Calculated properties

Calculations on Ru(chd)(CO)3 adsorbed on Al-terminated RuAl(100) precovered with 4.3 C2H5 per nm² (1.61 nm² cell, chd: 1,3-cyclohexadiene) with RPBE//rev-vdW-DF2 (remark: the same calculation in rev-vdW-DF2 missed its lab check on clean surfaces) yield an adsorption energy E_ads (negative = bound) of 0.54 eV and a ΔE_ads relative to the clean surface (positive = weaker adsorption) of 0.26 eV.
With r2SCAN+rVV10, we obtain for O₂/a-SiO₂ with 4.1 surface OH groups per nm² (not dissociated, surface concentration 0.69E14 cm-2) (remark: this method missed its lab check; one small patch, and a learned potential made the glass; the surface is metastable, as it has a lower form) an adsorption energy (negative if bound) of -0.22 eV.